Within r²SCAN, CuAg2AsTe4 [I-4, No. 82] is found to have an energy width of the hyperbolic regime of 0.00 eV, a CIE 1976 a,b chroma of 5, a perceptual lightness L* of 68, an a* of -3, a color coordinate b* of 3 and a planar-surface αs of 63 %. Ni8Ge2B3 [Pmmn, No. 59] was studied in r2SCAN+rVV10, where its energy width of the hyperbolic regime equals 0.00 eV, its CIE 1976 a,b chroma equals 8, its perceptual lightness L* equals 80, its a* equals -2, its color coordinate b* equals 8 and its minimum ħω_p over polarizations equals 2.62 eV. CuPd6Mn2 [P4_2/mnm, No. 136] was studied in r2SCAN+rVV10, where its energy width of the hyperbolic regime equals 0.00 eV, its CIE 1976 a,b chroma equals 1, its perceptual lightness L* equals 81, its a* equals 1, its color coordinate b* equals 0.0 and its minimum ħω_p over polarizations equals 3.43 eV. FeRh4Ga3 [P4/mmm] was studied in r²SCAN, where its energy width of the hyperbolic regime equals 0.00 eV, its CIE 1976 a,b chroma equals 2, its perceptual lightness L* equals 76.6, its a* equals 2, its color coordinate b* equals 1 and its minimum ħω_p over polarizations equals 1.95 eV. CrTa2B2 [P4/mbm, No. 127] was studied in r²SCAN, where its energy width of the hyperbolic regime equals 0.00 eV, its CIE 1976 a,b chroma equals 2, its perceptual lightness L* equals 77, its a* equals -1, its color coordinate b* equals 2 and its minimum ħω_p over polarizations equals 2.41 eV. W2N3 [Cm] was studied in r²SCAN, where its energy width of the hyperbolic regime equals 0.00 eV, its CIE 1976 a,b chroma equals 1, its perceptual lightness L* equals 70.5, its a* equals -1, its color coordinate b* equals 0.0 and its planar-surface αs equals 59 %. PdTiGe [P-62m, No. 189] was studied in r²SCAN, where its energy width of the hyperbolic regime equals 0.00 eV, its CIE 1976 a,b chroma equals 4, its perceptual lightness L* equals 76, its a* equals -3, its color coordinate b* equals 2 and its minimum ħω_p over polarizations equals 1.31 eV. Within r²SCAN, SnPd2Ba [Pmmn, No. 59] is found to have an energy width of the hyperbolic regime of 1.37 eV, a CIE 1976 a,b chroma of 17, a perceptual lightness L* of 78.1, an a* of 0.00, a color coordinate b* of 17 and a minimum ħω_p over polarizations of 0.90 eV. Bi2PdCa [P4/nmm, No. 129] was studied in r²SCAN, where its energy width of the hyperbolic regime equals 0.00 eV, its CIE 1976 a,b chroma equals 26, its perceptual lightness L* equals 84, its a* equals -2, its color coordinate b* equals 26 and its minimum ħω_p over polarizations equals 2.24 eV. Within r²SCAN, Zr2HfGe2 [P4/mbm, No. 127] is found to have an energy width of the hyperbolic regime of 0.00 eV, a CIE 1976 a,b chroma of 5, a perceptual lightness L* of 74, an a* of -2, a color coordinate b* of 4 and a minimum ħω_p over polarizations of 3.04 eV. Within r²SCAN, CrB-type GaPr is found to have an energy width of the hyperbolic regime of 0.00 eV, a CIE 1976 a,b chroma of 2, a perceptual lightness L* of 72, an a* of 2, a color coordinate b* of 0.0 and a minimum ħω_p over polarizations of 2.63 eV. Ti2Zr2N3 [C2/m, No. 12] was studied in r²SCAN, where its energy width of the hyperbolic regime equals 0.00 eV, its CIE 1976 a,b chroma equals 2, its perceptual lightness L* equals 77.9, its a* equals -2, its color coordinate b* equals -1 and its minimum ħω_p over polarizations equals 3.31 eV. Co3Sc2Si [P6_3/mmc, No. 194] was studied in r²SCAN, where its energy width of the hyperbolic regime equals 0.00 eV, its CIE 1976 a,b chroma equals 3, its perceptual lightness L* equals 80, its a* equals 2, its color coordinate b* equals 3 and its minimum ħω_p over polarizations equals 1.57 eV. WNbB2 [Amm2, No. 38] was studied in r²SCAN, where its energy width of the hyperbolic regime equals 0.00 eV, its CIE 1976 a,b chroma equals 4, its perceptual lightness L* equals 77, its a* equals 2, its color coordinate b* equals 4 and its minimum ħω_p over polarizations equals 5.53 eV. Within r²SCAN, YZr4N4 [I4/m] is found to have an energy width of the hyperbolic regime of 0.00 eV, a CIE 1976 a,b chroma of 11, a perceptual lightness L* of 83, an a* of -5, a color coordinate b* of 10 and a minimum ħω_p over polarizations of 3.73 eV. Within r²SCAN, Fe6IrSi [P4/mmm] is found to have an energy width of the hyperbolic regime of 0.00 eV, a CIE 1976 a,b chroma of 4, a perceptual lightness L* of 81, an a* of 1, a color coordinate b* of 4 and a minimum ħω_p over polarizations of 4.84 eV. Pd20Te7 [R-3] was studied in r²SCAN, where its energy width of the hyperbolic regime equals 0.00 eV, its CIE 1976 a,b chroma equals 4, its perceptual lightness L* equals 77, its a* equals 2, its color coordinate b* equals 4 and its minimum ħω_p over polarizations equals 2.14 eV. Hf2Zr2AuC3 [P63/mmc] was studied in r²SCAN, where its energy width of the hyperbolic regime equals 0.00 eV, its CIE 1976 a,b chroma equals 10, its perceptual lightness L* equals 73, its a* equals 8, its color coordinate b* equals 5 and its minimum ħω_p over polarizations equals 2.75 eV. Sc2Te [Pnma] was studied in r²SCAN, where its energy width of the hyperbolic regime equals 0.00 eV, its CIE 1976 a,b chroma equals 8, its perceptual lightness L* equals 69, its a* equals 2, its color coordinate b* equals 8 and its minimum ħω_p over polarizations equals 1.10 eV. Within r2SCAN+rVV10, Pd3BaSb2 [C2/m, No. 12] is found to have an energy width of the hyperbolic regime of 0.00 eV, a CIE 1976 a,b chroma of 3, a perceptual lightness L* of 70.4, an a* of 2, a color coordinate b* of 3 and a minimum ħω_p over polarizations of 2.11 eV. Sc3P2Te [Immm, No. 71] was studied in r²SCAN, where its energy width of the hyperbolic regime equals 0.00 eV, its CIE 1976 a,b chroma equals 5, its perceptual lightness L* equals 65, its a* equals 0.00, its color coordinate b* equals -5 and its minimum ħω_p over polarizations equals 3.30 eV. Sn2CuY [P4/nmm, No. 129] was studied in r²SCAN, where its energy width of the hyperbolic regime equals 0.00 eV, its CIE 1976 a,b chroma equals 13, its perceptual lightness L* equals 75, its a* equals 13, its color coordinate b* equals 2 and its minimum ħω_p over polarizations equals 2.98 eV. Zn2La4O [Fd-3m, No. 227] was studied in r²SCAN, where its energy width of the hyperbolic regime equals 0.00 eV, its CIE 1976 a,b chroma equals 9, its perceptual lightness L* equals 84.1, its a* equals -3, its color coordinate b* equals 8 and its minimum ħω_p over polarizations equals 1.11 eV. CuAsTe [Pnma] was studied in r2SCAN+rVV10, where its energy width of the hyperbolic regime equals 0.00 eV, its CIE 1976 a,b chroma equals 1, its perceptual lightness L* equals 69.4, its a* equals 1, its color coordinate b* equals 0.0 and its minimum ħω_p over polarizations equals 1.76 eV.